DFT results

Calculations on CeHoEr2N4 (P2/m) with r2SCAN meta-GGA yield a formation enthalpy of -1.95 eV atom⁻¹.
Calculations on Sr2Pt8Ge (Amm2) with r2SCAN meta-GGA yield a formation enthalpy of -0.70 eV atom⁻¹.
Calculations on TlAgMnBr₅ (C2/c, no. 15) with r2SCAN+U+rVV10 yield a formation enthalpy of -0.76 eV atom⁻¹.
Calculations on CoPt4 (I4/m) with r2SCAN meta-GGA yield a formation enthalpy of -0.08 eV atom⁻¹.